{"formula": "In2AlGa3P4As2", "sg": "C2", "xc": "HSE06 hybrid DFT", "average volume per atom [Å3/atom]": 22.9}
{"formula": "SrIr2B2", "sg": "Fddd", "case": "Al_{B} defect, 1 in every 12 substituted", "xc": "optB88-vdW", "remark": "doubtful: it includes the strain energy of another functional's geometry", "energy of substitution [eV]": 0.51}